Simulation summary

1. antipolar o-Hf0.5Zr0.5O2 (Pbca) with uncompensated V_O on 1.56% of O sites, film constrained in plane to the (111) net of the polar phase, biaxially strained by -2%, own lowest-energy orientation, alloy modeled by one Hf16Zr16O63 SQS: HSE06 on r2SCAN+rVV10 geometries (remark: not checked against measurements) ΔE relative to the polar Pca2_1 film -17.6 meV per formula unit
2. strontium-doped HfO2, antipolar orthorhombic phase (Pbca), 3.12% of cation sites doped, 1.56% of oxygen sites vacant as compensation, film constrained in plane to the (001) net of the polar phase, biaxially strained by +2%, own lowest-energy orientation, alloy modeled by one Hf31SrO63 SQS: LDA (remark: not checked against measurements) ΔE relative to the polar Pca2_1 film -32.1 meV per formula unit
3. calcium-doped ZrO2, antipolar orthorhombic phase (Pbca), 6.25% of cation sites doped, 3.12% of oxygen sites vacant as compensation, film constrained in plane to the (111) net of the polar phase, biaxially strained by 0%, own lowest-energy orientation, alloy modeled by one Zr30Ca2O62 SQS: PBEsol (remark: not checked against measurements; the polar phase is strongly distorted) ΔE relative to the polar Pca2_1 film -9.7 meV per formula unit
4. antipolar o-ZrO2 (Pbca) with uncompensated V_O on 1.56% of O sites, pseudomorphic to the polar phase's (001) plane biaxially strained by +2%, adopting its own minimum-energy orientation, Zr32O63 cell: r2SCAN+rVV10 (remark: not checked against measurements) ΔE relative to the polar Pca2_1 film -18.9 meV per formula unit
5. tetragonal (P42/nmc) Hf0.5Zr0.5O2 with Lu on 6.25% of the cation sites and compensating vacancies on 1.56% of the O sites, clamped to the polar phase's (001) plane at 0% biaxial strain, in its own lowest orientation, one quasi-random Hf15Zr15Lu2O63 cell: PBEsol (remark: the same calculation in r2SCAN+rVV10 missed its lab check; the tetragonal cell is distorted, and is tetragonal only on average) ΔE relative to the polar Pca2_1 film 31.8 meV per formula unit
6. monoclinic (P21/c) Hf0.5Zr0.5O2 with Ce on 12.5% of the cation sites, clamped to the polar phase's (001) plane at -2% biaxial strain, in its own lowest orientation, one quasi-random Hf14Zr14Ce4O64 cell: r2SCAN (remark: not checked against measurements; the monoclinic phase is strongly distorted) ΔE relative to the polar Pca2_1 film -18.4 meV per formula unit
7. tetragonal P42/nmc Hf0.5Zr0.5O2 with Er substituting 6.25% of the cation sites and charge-compensating vacancies on 1.56% of the O sites, film constrained in plane to the (001) net of the polar phase, biaxially strained by 0%, own lowest-energy orientation, alloy modeled by one Hf15Zr15Er2O63 SQS: r2SCAN+rVV10 (remark: this method missed its lab check; the tetragonal cell is distorted, and is tetragonal only on average) ΔE relative to the polar Pca2_1 film 28.8 meV per formula unit
8. Lu-doped polar orthorhombic ZrO2 (Pca2₁) with Lu on 6.25% of cation sites and charge-compensating vacancies on 1.56% of O sites, film constrained in plane to the (001) net of the polar phase, biaxially strained by +2%, own lowest-energy orientation, alloy modeled by one Zr30Lu2O63 SQS: PBEsol (remark: not checked against measurements) ΔE relative to the polar Pca2_1 film -13.0 meV per formula unit
9. antipolar orthorhombic (Pbca) HfO2 with Gd on 6.25% of the cation sites and compensating vacancies on 1.56% of the O sites, clamped to the polar phase's (111) plane at +1% biaxial strain, in its own lowest orientation, one quasi-random Hf30Gd2O63 cell: HSE06 on r2SCAN+rVV10 geometries (remark: not checked against measurements) ΔE relative to the polar Pca2_1 film -10.1 meV per formula unit
10. Hf0.5Zr0.5O2:Ti (12.5 cat%) in the monoclinic P21/c phase, film constrained in plane to the (001) net of the polar phase, biaxially strained by 0%, own lowest-energy orientation, alloy modeled by one Hf14Zr14Ti4O64 SQS: HSE06 on r2SCAN+rVV10 geometries (remark: not checked against measurements) ΔE relative to the polar Pca2_1 film -56.2 meV per formula unit
11. lanthanum-doped HfO2, antipolar orthorhombic phase (Pbca), 6.25% of cation sites doped, 1.56% of oxygen sites vacant as compensation, film constrained in plane to the (111) net of the polar phase, biaxially strained by -2%, own lowest-energy orientation, alloy modeled by one Hf30La2O63 SQS: HSE06 on r2SCAN+rVV10 geometries (remark: not checked against measurements) ΔE relative to the polar Pca2_1 film -1.8 meV per formula unit
12. tetragonal P42/nmc Hf0.5Zr0.5O2 with Ba substituting 3.12% of the cation sites and charge-compensating vacancies on 1.56% of the O sites, film constrained in plane to the (111) net of the polar phase, biaxially strained by +3%, own lowest-energy orientation, alloy modeled by one Zr16Hf15BaO63 SQS: PBEsol (remark: the same calculation in r2SCAN+rVV10 missed its lab check; the tetragonal cell is distorted, and is tetragonal only on average) ΔE relative to the polar Pca2_1 film 21.7 meV per formula unit